Computed values

aqueous AlCl2(H2O)-AsH2, before any attack on the bond shown by the dash by B3LYP-D4/C-PCM → distance between the central Al and the leaving As 2.432 Å